scission of the Si-N bond of Si(NHSiH3)2(NH2)-NH2 (a Si3N4 model cluster) by H2F3⁻ in aqueous solution, 3 further explicit waters, etchant at 1 mol/L, a second alternative to the lowest path found, associative path; ωB97M-V/C-PCM//B3LYP-D4 (remark: this method missed its lab check; ωB97M-V's Si-N barriers are far below those from measured etch rates); Gibbs energy barrier at 25 °C (largest rise from the reactants or any minimum reached first): 37.3 kJ/mol
bare monoclinic-phase HfO2 (001) substrate, N atom (bonded to 2 C and Hf, and to Hf of the surface; one of 2 alike) of intact adsorbed Hf(NMe2)4, coverage 0.95 per nm²; r2SCAN+rVV10 (remark: the surface is metastable, as it has a lower form; partly dissociated, with a bond stretched by over 18%; includes a rearrangement of the slab); bond length N-C: 1.47 Å; bond length N-Hf: 2.42 Å; bond length N-Hf (to the surface): 2.14 Å; height above the adsorbate-free surface's top heavy atom: 1.3 Å
clean W(110) surface after addition of 4.7 O/nm², recoil ejection of W from the surface, kick along the outward normal to the W atom, which has 10 W-W and 2 W-O bonds to the surface and lies 1.15 Å below the highest atom, 0.85 nm² cell at 0 K; PBEsol on r2SCAN geometries (remark: the same calculation in r2SCAN missed its lab check on differences between elements' cohesive energies; the free atom's calculated spin isn't the real one's); frozen-atom removal energy (to take neutral W far away with every atom frozen): 12.21 eV
gas-phase abstraction Ir(acac)3 + H → Ir(CH3C(O)CHC(CH2)O)(acac)2 + H2, acac: acetylacetonate; PBE0-D3(BJ)//ωB97X-D3(BJ) (remark: the same calculation in ωB97M-V missed its lab check on activation energies); activation enthalpy at 298 K (from separated reactants, doublet path): 13.7 kJ/mol
second intermediate in the aqueous cleavage of the Si-Si bond of Si(OH)3-SiH2CH3 (a cluster model of carbon-doped silicon) by F⁻, 3 further explicit waters, etchant at 1 mol/L, associative path; at this point: with the bond broken and a new group on the center; B3LYP-D4/C-PCM; Si-Si distance (bond to the leaving group): 4.175 Å; Si-F distance (new bond): 1.618 Å; angle between the new bond and the bond to the leaving group: 149 degrees
amorphous In-Ga oxide (In:Ga = 2:1), O atom (bonded to 2 In and 2 Ga; 3.51 Å from the defect) at an O vacancy holding two H (charge +2; as one H on metal and a hydroxyl; the missing O was bonded to 1 In and 2 Ga; nearest metals Ga at 1.8 Å, Ga at 2.0 Å, In at 2.6 Å, In at 3.3 Å and In at 3.3 Å); LAK on r2SCAN geometries (remark: such values missed their lab check; a learned potential made the glass; includes a lasting rearrangement of the glass); quadrupole coupling C_Q of ¹⁷O: 2.09 MHz
amorphous oxide with a metal composition of In:Ga:Zn = 2:1:2, O atom (bonded to 1 In, 2 Ga and 1 Zn; 3.33 Å from the defect) at an O vacancy (charge +2; the missing O was bonded to 2 In and 1 Ga; nearest metals Ga at 2.0 Å, In at 2.4 Å, In at 2.4 Å, Zn at 3.1 Å and Ga at 3.3 Å); r2SCAN (remark: not checked against measurements; a learned potential made the glass; without the cell's charged background, about 0.2 eV higher per unit of positive charge; with the core hole its sign may differ); initial-state O 1s binding-energy shift (relative to its element's mean in the defect-free film): 1.20 eV; initial-state O 1s binding-energy shift (relative to the same atom without the defect): 0.36 eV
alpha-quartz SiO2 in P3221, Sc on Si's site; r2SCAN; Bader charge of the Sc atom (defect charge +3): 2.15 e
SiOCN (amorphous, 11 at% H, model formula Si40O40N18C10H14), reaction Si-N + CH3OH → Si-OCH3 + H-N of one molecule with one Si-N bond, at one 1.72 Å bond picked as typical, with the attacked Si bonded to 2 O and 2 N, and the leaving N to 3 Si at angles of 122° and 127° to the bond; r2SCAN+rVV10 (remark: not checked against measurements; the glass is a bond-switching model); energy of the molecule beside the bond before it reacts (relative to the free gas and the empty glass): -0.25 eV
initially bare Mo(110), then modified (added F: 21.5 per nm²), recoil ejection of F from the surface, kick along the outward normal to the F atom, which has 1 F-Mo bond to the surface and is outermost, 0.84 nm² cell at 0 K, one trajectory after a recoil of 5.745 eV; r2SCAN molecular dynamics; rise of the F (at 7.48 fs): 0.53 Å; rise of the F (at 17.17 fs): 1.06 Å; rise of the F (at 30.45 fs): 1.58 Å; rise of the F (at 44.56 fs): 2.02 Å
luzonite Ga3AlAs4 in P-43m, Sn on Ga's site, an ordered alloy, with the pure elements as reservoirs; r2SCAN with HSE06 band edges (remark: not checked against measurements); formation energy with Fermi level in mid gap: 1.05 eV; most stable charge with Fermi level in mid gap: 1 e
intermediate of the gas-phase ligand exchange W((CH3)3CN)2(N(CH3)2)2 + AlH3 → WH((CH3)3CN)2(N(CH3)2) + AlH2(N(CH3)2), singlet, with both the old and the new bonds; r2SCAN-D4//ωB97X-D3(BJ) (remark: not checked against measurements); enthalpy at 298 K relative to the separated reactants: -137.0 kJ/mol
N on O's site in amorphous Ga-Zn oxide (Ga:Zn = 1:1), at an O site originally bonded to Ga at 1.86 Å, Ga at 1.87 Å, Zn at 1.93 Å; r2SCAN (remark: a learned potential made the glass; not checked against measurements, and a related check on crystals missed; one site in one model); transition level above valence band (+1/-1): 0.41 eV
Tl-doped InGaZnO4 (R3m, 11.1% of Zn sites substituted, 1.4×10²¹ cm⁻³), crystal with Ga and Zn in separate layers, periodic array of neutral dopants, at the undoped r2SCAN lattice, no spin-orbit coupling; HSE06 on r2SCAN geometries (remark: not checked against measurements); shift of the valence band edge on doping (aligned at the host's cores): -0.091 eV; spectral weight kept by the valence band edge: 91 %; share of the valence band edge on Tl: 0.9 %; shift of the conduction band edge on doping (aligned at the host's cores): -0.440 eV; spectral weight kept by the conduction band edge: 86 %; share of the conduction band edge on Tl: 12 %
(Zn, F)-codoped TiO2 in the α-PbO2 structure (1 Zn_Ti + 2 F_O in 16 f.u.), lowest arrangement found, stress-free; r2SCAN+rVV10 (remark: this method missed its lab check; these methods wrongly put other TiO2 phases below rutile; the α-PbO2-type cell's phonons weren't tested); energy relative to the rutile phase: -10.8 meV per formula unit
Ni2Al3 in #164, randomly located oxygen interstitial defects (O_i), 3.0 per 100 lattice sites, begun near sites of Ni, with those atoms pushed between the sites instead, atoms at rest, averaged over directions; PBEsol + Kubo-Greenwood (remark: not checked against measurements; not fully relaxed); residual resistivity: 67.5 μΩ cm; residual resistivity per defect concentration: 22 μΩ cm per % of sites